Simulation summary

When WCl5 adsorbed on a full inhibitor layer of bis(dimethylamino)dimethylsilane (bound by SiMe2(NMe2)2 + H* → SiC4H12N* + C2H7N; 1.8 per nm²), less one molecule per cell, on OH-terminated amorphous Al$_{2}$O$_{3}$ (7.2 OH nm⁻²) (surface cell area 1.11 nm²) is calculated with transition-state theory on optB88-vdW//r2SCAN+rVV10 (remark: not checked against measurements; one patch of a glass that a learned potential made; the slab has a lower form; with estimated vibrations), the Arrhenius E$_{des}$ for intact molecular desorption at 400 °C is 1.75 eV, the log10 k$_{des}$ (k$_{des}$ in s⁻¹) for desorption of the intact molecule at 250 °C is 1.2, the log10 k$_{des}$ (k$_{des}$ in s⁻¹) for desorption of the intact molecule at 400 °C is 5.0 and the log10 k$_{des}$ (k$_{des}$ in s⁻¹) for desorption of the intact molecule at 550 °C is 7.3.
We ran rev-vdW-DF2 on MoH2(cyclo[CCHCHCHCH])Cp adsorbed on Mo(111) (remark: this method missed its lab check) and found that its E$_{form}$ (ref. Mo(s), CH$_{4}$(g), H$_{2}$(g)) is 6.81 eV.
When an ordered monolayer of the alcohol C4H10O (R-OH → RO* + H*, R = butyl, H* on a surface anion) on bare monoclinic HfO2(001) (3.79 molecules per nm², 1 per cell) is calculated with BEEF-vdW on rev-vdW-DF2 geometries (remark: not checked against measurements), the energy of reaction per attached molecule starting from the unfunctionalised substrate and the gas (negative if downhill) is -1.68 eV.
We ran ωB97M-V//ωB97X-D3(BJ) on the gas-phase dissociation PdCp(allyl) → Pd(allyl) + Cp (remark: not checked against measurements) and found that its BDE at 0 K is 3.05 eV.